{"compound": "Ti3Rh2Au", "space_group": "P4/mmm", "system": "Nb substituting for Ti (next to 8 Rh and 4 Ti), 1 in 12", "method": "r²SCAN", "electronic density of states near the Fermi level (within about 0.4 eV) [states/eV per atom]": 0.907, "spin polarization near EF [%]": 8.44, "largest single-site spin moment (m_max) [μB]": 0.737}
{"compound": "Sc3SiC", "space_group": "Pm-3m", "method": "HSEsol", "electronic density of states near the Fermi level (within about 0.4 eV) [states/eV per atom]": 0.374}
{"compound": "WMoRu5Co", "space_group": "Amm2", "system": "Pd substituting for Co, 1 in 4", "method": "HSE", "electronic density of states near the Fermi level (within about 0.4 eV) [states/eV per atom]": 0.541}
{"compound": "tetragonal barium palladium tin silicide BaPdSnSi2", "space_group": "I4mm", "system": "neutral Si antisite on the Sn site (Si_Sn), 25-atom simulation cell", "method": "SCAN", "electronic density of states near the Fermi level (within about 0.4 eV) [states/eV per atom]": 0.337}
{"compound": "orthorhombic CoPTe", "space_group": "Pmn2_1", "system": "neutral Co antisite on the P site (Co_P), 24-atom simulation cell", "method": "r²SCAN", "remark": "doubtful: the average over energy may be far from the value at the Fermi level itself, and can even change the other way", "electronic density of states near the Fermi level (within about 0.4 eV) [states/eV per atom]": 0.248}
{"compound": "cubic intermetallic Ti3Sn", "space_group": "Pm-3n", "method": "LDA", "electronic density of states near the Fermi level (within about 0.4 eV) [states/eV per atom]": 1.554}
{"compound": "tetragonal titanium selenide Ti5Se4", "space_group": "I4/m", "system": "Br dopant on a Se site (Br_Se), sublattice concentration 1/12", "method": "LDA", "electronic density of states near the Fermi level (within about 0.4 eV) [states/eV per atom]": 0.756}
{"compound": "tetragonal intermetallic Ru6IrAg", "space_group": "P4/mmm", "system": "Pt dopant on an Ag site (Pt_Ag), sublattice concentration 1/4", "method": "GGA-PBEsol", "electronic density of states near the Fermi level (within about 0.4 eV) [states/eV per atom]": 1.114}
{"compound": "tetragonal intermetallic TaWCr2", "space_group": "P4/mmm", "system": "neutral Ta monovacancy (V_Ta), 32-atom simulation cell", "method": "GGA-PBEsol", "electronic density of states near the Fermi level (within about 0.4 eV) [states/eV per atom]": 0.847}
{"compound": "cubic intermetallic W6PtAl", "space_group": "Pm-3", "method": "r2SCAN+rVV10", "electronic density of states near the Fermi level (within about 0.4 eV) [states/eV per atom]": 0.470}
{"compound": "YAuGa6", "space_group": "P4/mmm", "system": "Pd substituting for Au, 1 in 4", "method": "GGA-PBEsol", "electronic density of states near the Fermi level (within about 0.4 eV) [states/eV per atom]": 0.278}
{"compound": "InGeGaTe3", "space_group": "P3m1", "method": "GGA-PBEsol", "electronic density of states near the Fermi level (within about 0.4 eV) [states/eV per atom]": 0.385}
{"compound": "Ni6Cu5Al", "space_group": "Immm", "method": "HSE", "electronic density of states near the Fermi level (within about 0.4 eV) [states/eV per atom]": 0.444}
{"compound": "Sr2Pd4CuSi3", "space_group": "P-4m2", "system": "Sb substituting for Si (4-fold site), 1 in 12", "method": "GGA-PBEsol", "electronic density of states near the Fermi level (within about 0.4 eV) [states/eV per atom]": 0.501}
{"compound": "trigonal Mn9SiGe2", "space_group": "P-3m1", "method": "r2SCAN+rVV10", "electronic density of states near the Fermi level (within about 0.4 eV) [states/eV per atom]": 0.746, "spin polarization near EF [%]": -28.58, "largest single-site spin moment (m_max) [μB]": 3.157, "energy relative to the composition-weighted average of Mn3Ge and Mn3Si in their Pm-3m forms [meV atom⁻¹]": 7.675}
{"compound": "cubic intermetallic Nb3Co", "space_group": "Pm-3n", "method": "r2SCAN+SOC", "electronic density of states near the Fermi level (within about 0.4 eV) [states/eV per atom]": 0.933}
{"compound": "tetragonal intermetallic CaSc2Pt3", "space_group": "P4/mmm", "method": "SCAN+rVV10", "electronic density of states near the Fermi level (within about 0.4 eV) [states/eV per atom]": 0.467}
{"compound": "La4Rh4InGa", "space_group": "C2/m", "method": "GGA-PBEsol", "electronic density of states near the Fermi level (within about 0.4 eV) [states/eV per atom]": 0.746}
{"compound": "tetragonal intermetallic Mo7Ag", "space_group": "P4/mmm", "method": "r2SCAN+rVV10", "electronic density of states near the Fermi level (within about 0.4 eV) [states/eV per atom]": 0.782}
{"compound": "monoclinic tin germanide SnGe2", "space_group": "Cm", "method": "r2SCAN+SOC", "electronic density of states near the Fermi level (within about 0.4 eV) [states/eV per atom]": 0.083}
{"compound": "Cu3Au-type MnNi3", "method": "r2SCAN+rVV10", "electronic density of states near the Fermi level (within about 0.4 eV) [states/eV per atom]": 0.674, "spin polarization near EF [%]": -24.34, "largest single-site spin moment (m_max) [μB]": 3.614, "measured": "ordered moment 3.18 μB (powder, for Mn, ordered, W = 0.905, neutron diffraction)"}
{"compound": "tetragonal intermetallic CaMg8", "space_group": "I4/mmm", "method": "HSE", "electronic density of states near the Fermi level (within about 0.4 eV) [states/eV per atom]": 0.419}
{"compound": "tetragonal palladium tin silicide Pd5SnSi", "space_group": "P4/mmm", "system": "Ge dopant on a Si site (Ge_Si), sublattice concentration 1/4", "method": "r2SCAN+SOC", "electronic density of states near the Fermi level (within about 0.4 eV) [states/eV per atom]": 0.201}
{"compound": "PuH3", "space_group": "P-3m1", "method": "EV93", "electronic density of states near the Fermi level (within about 0.4 eV) [states/eV per atom]": 0.747, "largest single-site spin moment (m_max) [μB]": 4.868}
{"compound": "monoclinic Si4C3Ge", "space_group": "Pm", "method": "SCAN", "electronic density of states near the Fermi level (within about 0.4 eV) [states/eV per atom]": 0.083}
{"compound": "La3Zn2Ga", "space_group": "P4/mmm", "system": "Li substituting for Zn, 1 in 8", "method": "vdW-DF", "electronic density of states near the Fermi level (within about 0.4 eV) [states/eV per atom]": 0.921}
{"compound": "tetragonal intermetallic VRh", "space_group": "P4/mmm", "method": "HSEsol", "electronic density of states near the Fermi level (within about 0.4 eV) [states/eV per atom]": 0.780}
{"compound": "orthorhombic titanium iridium silicide TiIrSi", "space_group": "Pnma", "system": "W dopant on a Ti site (W_Ti), sublattice concentration 1/8", "method": "r2SCAN+SOC", "electronic density of states near the Fermi level (within about 0.4 eV) [states/eV per atom]": 0.544}
{"compound": "tetragonal intermetallic Ag4Cu", "space_group": "I4/mmm", "system": "neutral Ag monovacancy (V_Ag) (next to 8 Ag and 4 Cu), 25-atom simulation cell", "method": "GGA-PBEsol", "electronic density of states near the Fermi level (within about 0.4 eV) [states/eV per atom]": 0.270}
{"compound": "triclinic intermetallic La8Ru3Pt2", "space_group": "P-1", "system": "neutral Pt antisite on the La site (Pt_La) (next to 2 Pt and 2 Ru), 26-atom simulation cell", "method": "HISS", "electronic density of states near the Fermi level (within about 0.4 eV) [states/eV per atom]": 0.544}
{"compound": "Ti3Mo3Al2", "space_group": "R32", "system": "Pb substituting for Mo, 1 in 12", "method": "LDA", "electronic density of states near the Fermi level (within about 0.4 eV) [states/eV per atom]": 1.000}
{"compound": "orthorhombic iron aluminum silicide FeAl3Si2", "space_group": "Pbcn", "system": "Os dopant on a Fe site (Os_Fe), sublattice concentration 1/4", "method": "GGA-PBEsol", "electronic density of states near the Fermi level (within about 0.4 eV) [states/eV per atom]": 0.259}